Ti3Ni4Si4 (space group C2/m), Hf substituting for Ti (6-fold site), 1 in 9
functional: MS1
remark: doubtful: it includes the strain energy of another functional's geometry
substitution energy: -0.30 eV

AlCoMn2 (space group P4mm), substitutional iron impurity at the cobalt site (Fe_Co), 1/8 substitution
functional: r2SCAN
substitution energy: 0.75 eV

Ca4PdAg (space group P4/mcc), Pt substituting for Pd, 1 in 4
functional: r2SCAN
lattice constant a: 7.264 Å
lattice constant c: 6.661 Å
mean distance from the doped site to its 10 nearest neighbours: 3.107 Å
change in volume per atom: -0.389 %

I4STl6 (space group P4/mnc), neutral vacant iodine site (Va_I), 44-atom simulation cell, with respect to the elemental phases
functional: r2SCAN
remark: doubtful: a missing or small moment may come from starting with too little spin, or none
defect formation energy: 3.03 eV

AlAuTi (space group F-43m), (110) slab, d_slab = 8.5 Å
functional: r²SCAN+SOC
remark: doubtful: it includes the strain energy of another functional's geometry
surface energy: 1.96 J/m2

Co3Ir6ScZr2 (space group C2/m)
functional: optB88-vdW+SOC
density of states within about 0.4 eV of the Fermi level: 1.188 states/eV per atom
largest spin moment on one atom: 0.471 μB
largest orbital moment on one atom, in size: 0.058 μB

AlB2-type niobium diboride
functional: HSE06
density of states within about 0.4 eV of the Fermi level: 0.273 states/eV per atom

Hf2Sb3Zr3 (space group P63/mcm)
functional: r2SCAN
lattice constant a: 8.455 Å
lattice constant c: 5.735 Å

CdSe3TeZn3 (space group Imm2)
functional: HSE06
volume: 26.0 Å³/atom

Ga2Ir2LaSr (space group P-3m1), (11-20) slab, d_slab = 8.6 Å
functional: HSE06
density of states within about 0.2 eV of the Fermi level: 0.464 states/eV per atom

Co6Nb2Ta5 (space group R-3m)
functional: MACE-MPA-0 (machine-learned potential)
shear modulus (Hill average): 84.02 GPa
Young's modulus (Hill average): 225.3 GPa
elastic constant C11: 360.8 GPa
elastic constant C12: 162.3 GPa
elastic constant C13: 174.6 GPa
elastic constant C33: 383.1 GPa

InBi2Te4 (space group R-3m), neutral Te-on-In antisite, 28-atom cell
functional: HSE06+D3(BJ)
density of states within about 0.4 eV of the Fermi level: 0.280 states/eV per atom